{"formula": "CoSi2", "sg": "Fm-3m", "case": "(111) cleavage through a layer of substitutional Ge on Si sites, fluorite-type structure, 2.05 Ge per nm² or 1 per 4 primitive cells of the plane, neutral cell, cut between atomic planes 1.53 Å apart, with Si outermost on both sides", "xc": "PBEsol on rescaled r2SCAN geometries", "remark": "not checked against measurements", "change in unrelaxed cleavage energy per Ge atom with respect to the pristine crystal [eV]": -0.72, "peak cohesive stress in unrelaxed cleavage, approximated by the stress at r2SCAN's peak-stress opening [GPa]": 27.0, "relative change in maximum cleavage stress with respect to the pristine crystal, estimated at the separation where the r²SCAN traction peaks [%]": -7.3}
{"formula": "the gas-phase ion-pair formation e⁻ + PCl2(OtBu) → PCl2⁻ + OtBu⁺ (rearranged) + e⁻", "xc": "CCSD(T)//ωB97X-D3(BJ)", "remark": "not checked against measurements", "thermochemical reaction threshold ΔE(0 K) [eV]": 8.05}
{"formula": "amorphous indium-gallium oxide (1:2 In:Ga)", "case": "O atom (neighbours Ga at 1.83 Å (which has 4 O), Ga at 1.93 Å (5 O), In at 2.11 Å (5 O)), defect-free, quenched sample 7, 1 eV broadening, energy scale calibrated to ZnO's measured peak", "xc": "r2SCAN with a full core hole", "remark": "such values missed their lab check; a learned potential made the glass", "O K-edge absorption onset at a cross section of 0.25 Mb [eV]": 532.26, "centre of gravity of the oxygen K-edge X-ray absorption spectrum over 528–548 eV [eV]": 538.91, "energy position of peak 1 of 4 in the O K-edge X-ray absorption near-edge structure [eV]": 534.3, "energy position of oxygen K-edge XANES peak 2 of 4 [eV]": 537.2, "energy position of peak 3 of 4 in the O K-edge absorption spectrum [eV]": 539.5, "O K-edge XANES peak energy (peak 4 of 4) [eV]": 545.3}
{"formula": "α-cristobalite SiO2(101) surface with 4.9 single silanol groups per nm²", "case": "band of the antisymmetric N-C stretch of CH3 bonded to N (mixed with the rock of CH3 bonded to N; the lower in wavenumber of 2 such; one mode per cell) at the reacting site after the step O-HfCl3* + Me2NNH2 → O-HfCl2(NHNMe2)* + HCl (earlier: HfCl4 binds at O-H and loses Cl as HCl), 1.6 nm² cell", "xc": "r2SCAN+rVV10", "remark": "the product may have lower forms", "mean bond distance of the stretching bonds [Å]": 1.469, "Cartesian force constant of the bonded pair projected onto the bond axis [eV/Å²]": 17.7, "relative weight of the specified vibration in the band [%]": 49}
{"formula": "Si(001)–HfO2 interface", "case": "Hf atom (bonded to 5 O at 1.96 to 2.15 Å; 3.7 Å from the defect's centre; 2.3 Å into the amorphous HfO2 from the interface) at a Si vacancy (charge 0; 0.4 Å into the Si from the interface) in a stack", "xc": "PBEsol ΔSCF on HSE06 geometries", "remark": "atoms' shifts narrowly missed their lab check; one small model of the interface; the frozen core made Hf's shifts 21% too large in test molecules", "Hf 4f binding energy shift relative to the average inside the defect-free amorphous HfO2 [eV]": 0.08, "hafnium 4f chemical shift excluding final-state screening, referred to the average photoemission line inside the amorphous HfO2 film without the defect [eV]": 0.29, "screening contribution to the Hf 4f binding-energy shift with respect to the average inside the a-HfO2 without the defect [eV]": -0.21}
{"formula": "the reaction HfH(cyclo[CCHCHCHCH])CpCl* → HfH(cyclo[CCHCHCHCH])Cl* + (Cp)* on Hf/N-terminated HfN(100)", "xc": "r2SCAN+rVV10//rev-vdW-DF2", "remark": "this method puts whole depositions too far uphill", "ΔE of reaction with adsorbates at infinite separation [eV]": -0.10}
{"formula": "reaction [WO3(OH)]⁻(aq) + C6H5NO2(aq) ⇌ [WO2(C6H4NO2)(OH)2]⁻(aq)", "case": "ligand, in any protonation state: picolinate", "xc": "PBE0-D3(BJ)/SMD//B3LYP-D4 with 12 explicit outer waters", "remark": "not checked against measurements, and ωB97M-V/SMD's mean absolute error on binding constants is 2.5 log units", "log K at 25 °C": 1.0}
{"formula": "reaction Zr(CH3)* → Zr* + CH3* on Al-terminated D023-ZrAl3(110)", "xc": "harmonic transition-state theory on RPBE//rev-vdW-DF2", "remark": "the saddle has no imaginary mode on a rigid slab", "log10(k_f/s⁻¹) at 200 °C": -0.7, "log10(k_f/s⁻¹) at 300 °C": 1.3, "log10(k_f/s⁻¹) at 400 °C": 2.7, "log10 of the reverse rate constant in s⁻¹ at 300 °C, per site at unit coverages": 6.5}
{"formula": "substitutional F at the O site in low-density amorphous InGaZnO4 (ρ = 5.53 g/cm³)", "case": "at an O site originally bonded to In at 2.13 Å, In at 2.16 Å, In at 2.22 Å, In at 2.34 Å", "xc": "HISS", "remark": "a learned potential made the glass; not checked against measurements; one site in one model", "Fermi level, counted upwards from the conduction band minimum, at which the ion takes two electrons and parts into a neutral O vacancy and a distant ion (charge +1) [eV]": -0.10}
{"formula": "beta-N4Si3", "sg": "P6_3/m", "case": "oxygen–vacancy defect pair (O_N–Va_N), on the N site with 3 Si neighbours at a mean 1.73 Å and the N site with 3 Si neighbours at a mean 1.74 Å, net spin 0 μB at charge +2 and 1 μB at charge +1, in a metastable form at charge +1", "xc": "HSE06", "remark": "one charge is never the lowest (negative U); the pair isn't bound at some charges; such values missed their lab check", "energy released on relaxing charge state +2 from the equilibrium geometry of charge state +1 to its own [eV]": 0.92, "S (q = +2, from the q = +1 geometry)": 18, "1D effective phonon energy ħΩ, charge +2, +2/+1 CCD [meV]": 43, "energy released on relaxing charge state +1 from the equilibrium geometry of charge state +2 to its own [eV]": 0.91, "S (q = +1, from the q = +2 geometry)": 19, "1D effective phonon energy ħΩ, charge +1, +2/+1 CCD [meV]": 41}
{"formula": "gaseous Zn(NEtMe)2", "case": "name: bis(ethylmethylamido)zinc", "xc": "G0W0@ωB97X-D3(BJ)//ωB97X-D3(BJ)", "remark": "not checked against measurements", "BE of occupied level 20 (levels counted from the highest, degeneracies grouped) [eV]": 27.0}
{"formula": "Cu(dmap)2 adsorbed on Al-terminated θ-CuAl2(001) precovered with 5.5 C2H5 per nm²", "case": "1.83 nm² cell, dmap: 1-dimethylamino-2-propoxide", "xc": "r2SCAN+rVV10//rev-vdW-DF2", "remark": "the same calculation in rev-vdW-DF2 missed its lab check on clean surfaces; the surface itself rearranges; the layer rearranges into a higher form than its reference, and a lower one may exist; an adsorbed state may be short-lived; it may split as it lands; a bond is so stretched that an adsorbate may be little more than its pieces; the clean surface was searched harder than the layer", "E_ads − E_ads(clean surface), positive if weaker [eV]": 3.64}
{"formula": "CH2NH2(a) → CH2NH(a) + H(a) on Ti5Si3(0001)-Si/Ti", "xc": "harmonic transition-state theory on rev-vdW-DF2", "remark": "this method missed its lab check on barriers; the program warned about an electronic state", "log10(k_f/s⁻¹) at 200 °C": 2.1, "log10(k_f/s⁻¹) at 300 °C": 4.0, "log10(k_f/s⁻¹) at 400 °C": 5.5, "log10 of the reverse rate constant in s⁻¹ at 300 °C, per site at unit coverages": -5.4}
{"formula": "Si(100)-(2×1) with one OH and one H coadsorbed on each dimer in a non-alternating arrangement along the row", "case": "C atom (in a molecule with no bond to the surface; bonded to 3 H and N; one of 6 alike) of intact adsorbed HfCp(NMe2)3, coverage 0.85 per nm²", "xc": "r2SCAN ΔSCF on r2SCAN+rVV10 geometries", "remark": "not checked against measurements; the surface is metastable, as it has a lower form", "C 1s core-level shift (CLS) from the C site with 3 H and one N as bonded neighbors in gas-phase Hf(C5H5)(NMe2)3 [eV]": -0.35, "C 1s XPS binding energy shift due to initial-state effects, relative to C attached to 3 H and N in HfCp(NMe2)3 precursor vapor [eV]": 0.70, "core-hole screening contribution to the C 1s BE shift (referenced to C with 3 H and one N as bonded neighbors in HfCp(NMe2)3 vapor) [eV]": -1.05}
{"formula": "initially bare Mo(110), then modified (added N: 1.2 per nm²)", "case": "recoil ejection of Mo from the surface, kick along the outward normal to the Mo atom, which has 10 Mo-Mo and 1 Mo-N bonds to the surface and lies 1.10 Å below the highest atom, 0.84 nm² cell at 0 K", "xc": "PBEsol on r2SCAN geometries", "remark": "the same calculation in r2SCAN missed its lab check on differences between elements' cohesive energies", "energy to remove a neutral Mo atom to infinity without relaxation [eV]": 8.77}
{"formula": "amorphous indium gallium zinc oxide with an atomic ratio of In:Ga:Zn = 2:1:2", "case": "Zn atom (with a share of the trapped electrons; neighbours O at 1.94, 1.99 and 2.09 Å; nearest metal Ga at 2.45 Å; 1.84 Å from the defect) at an O vacancy (charge 0; the missing O was bonded to 1 In, 1 Ga and 1 Zn; nearest metals Ga at 1.7 Å, Zn at 1.8 Å, Zn at 2.6 Å, In at 2.9 Å and Ga at 3.7 Å)", "xc": "r2SCAN", "remark": "such values missed their lab check; a learned potential made the glass; the sign means little, as η is near 1", "⁶⁷Zn quadrupole coupling C_Q (eQV_zz/h) [MHz]": 16.2, "η_Q": 0.89}
{"formula": "amorphous In-Ga-Zn oxide (In:Ga:Zn = 3:2:1)", "case": "In atom (with a share of the trapped electrons; neighbours O at 2.17, 2.18, 2.23, 2.25 and 2.27 Å; nearest metal Ga at 2.70 Å; 4.92 Å from the defect) at an O vacancy holding one H (charge -1; as H on metal; the missing O was bonded to 1 In and 2 Ga; nearest metals Ga at 1.8 Å, In at 2.4 Å, Ga at 2.8 Å, In at 3.4 Å and Ga at 3.5 Å)", "xc": "LAK ΔSCF on r2SCAN geometries", "remark": "not checked against measurements; a learned potential made the glass; it may ionize in a larger cell; metals trap two of the electrons, and in HSE06 such forms are almost never as stable as charge +1; without the cell's charged background, about 0.2 eV higher per unit of positive charge", "ΔBE(In 3d) relative to the In mean in the defect-free film [eV]": -0.98}
{"formula": "splitting of an adsorbed N2H4 molecule into 2 NH2 adspecies on Ir(100)", "xc": "rev-vdW-DF2", "remark": "this method missed its lab check", "activation energy (E_a) relative to the adsorbed reactant state [eV]": 0.26, "transition-state level on the energy profile, with the gas-phase reactant as zero [eV]": -1.70}
{"formula": "ordered Mg0.75Cd0.25Te", "sg": "P-43m", "case": "vanadium-on-magnesium substitution, an ordered alloy", "xc": "DD-RSH-CAM", "remark": "this method missed its lab check", "highest stable defect charge state [e]": 1, "lowest stable charge state [e]": 0.00}
{"formula": "AlN(0001) with 3/4 ML of F (1 ML = one per top-layer Al atom)", "case": "surface Al atom (bonded to 3 N and F; 1.8 Å below the adsorbate-free surface's top heavy atom) beside intact adsorbed InMe3, coverage 1.00 per nm²", "xc": "r2SCAN on r2SCAN+rVV10 geometries", "remark": "the slab has an unscreened polarization field; partly dissociated, with a bond stretched by over 18%; at best metastable, as a reacted form is lower; a bond of the surface opens", "ground-state q_Bader(Al) [e]": 2.43, "final-state partial charge on Al from Bader analysis, including the charge of the core hole [e]": 2.68}
{"formula": "O3W", "sg": "P2_1/c", "case": "ruthenium interstitial defect", "xc": "HSE06", "remark": "a lower state may be missing; a less sure level; less sure for a partly filled d or f shell; the host's gap is unsure; this method missed its lab check", "(+5/+4) thermodynamic transition level above the valence band edge [eV]": 1.40, "(+5/+4) thermodynamic transition level below the conduction band edge [eV]": 1.76, "(+4/+3) thermodynamic transition level above the valence band edge [eV]": 2.06, "(+4/+3) thermodynamic transition level below the conduction band edge [eV]": 1.11, "(+3/+2) thermodynamic transition level above the valence band edge [eV]": 2.49, "(+3/+2) thermodynamic transition level below the conduction band edge [eV]": 0.67}
{"formula": "thermal (plasma-free) ALD of W on W(110), WOCl4 + CO chemistry", "case": "doses: 10 Pa for 2 s then 100 Pa for 10 s, with 5 s purges", "xc": "a mean-field microkinetic model on r2SCAN+rVV10//rev-vdW-DF2 (worse than guessing on published processes)", "remark": "this model missed its lab check; no growth of W; that may be false, as this functional puts deposition too far uphill", "net W loading per cycle at T = 100 °C [atoms/nm²]": 0.00}
{"formula": "gas-phase dissociation ScCl2(OtBu)⁺ → ScCl2⁺ + OtBu", "xc": "ωB97M-V//ωB97X-D3(BJ)", "remark": "not checked against measurements", "dissociation energy (T = 0 K) [eV]": 2.72}
{"formula": "gaseous GeI2", "case": "name: diiodogermylene", "xc": "binary-encounter-Bethe (BEB) theory on Hartree-Fock orbitals with an ωB97M-V threshold", "remark": "this method missed its lab check", "total electron-impact ionization cross section at the peak [Å²]": 14.4}